First-principles data

With ωB97M-V//ωB97X-D3(BJ), we obtain for gaseous Rh(OH)3 a singlet–triplet splitting E(T) − E(S) of 32.0 kJ mol⁻¹.
With r2SCAN+rVV10 on rev-vdW-DF2 geometries, we obtain for an ordered monolayer of the alcohol C10H5F17O (R-OH → RO* + ½ H2, R = 1H,1H,2H,2H-perfluorodecyl) on adsorbate-free Ru(0001) surface (molecular coverage 2.27 nm⁻², 1 per periodic cell) (remark: this kind of calculation missed its lab check; such changes were mostly too negative) a Φ_coated − Φ_uncoated of -0.06 eV.
With r2SCAN+rVV10, we obtain for rock-salt AlN co-doped with 12.5 at.% Zn and 12.5 at.% Sn (cation basis) (zero stress, one Al36Zn6Sn6N48 special quasirandom structure (SQS)) (remark: not checked against measurements) a unit-cell edge length a of 4.155 Å.
With optB86b-vdW on r2SCAN geometries, we obtain for Re diffusion by exchange with a vacancy in titanium trialuminide [#139] (initial configuration Re on Al site plus V(Al), ground-state pair has Re shifted to the Ti site) (remark: not checked against measurements; the host rearranges differently round the pair and the lone vacancy) a solute–vacancy binding energy (positive = attractive) of 0.77 eV.